Calculated properties

r2SCAN predicts that Br trapped at a vacancy of Co in CoSi in P213 (Br next to 7 Si and 6 Co) has a shortest Br-Si distance of 2.41 Å, a shortest Br-Co distance of 2.52 Å and a distance of Br from the nearest ideal Co site (a vacated one) of 0.53 Å.